{"compound": "orthorhombic TiFe2Co2Au", "space_group": "Imm2", "system": "(001) biaxial strain, ε = +1%", "method": "CHGNet 0.3.0 (machine-learned potential)", "remark": "without LO-TO splitting", "highest Γ-point phonon frequency [cm⁻¹]": 253}